DFT results

Crystal, Case, Functional, Remark, C_Q(¹⁷O) [MHz], EFG asymmetry parameter η
a-InGaZnO₄ obtained at a quenching rate of 270 K ps⁻¹, "O atom (bonded to 4 Zn; 2.75 Å from the defect) at an O vacancy holding one H (charge +1; as H on metal; the missing O was bonded to 1 In, 1 Ga and 2 Zn; nearest metals Ga at 1.9 Å, Zn at 2.0 Å, In at 2.1 Å, Zn at 2.6 Å and Ga at 3.5 Å)", r2SCAN, such values missed their lab check; a learned potential made the glass, -2.65, 0.49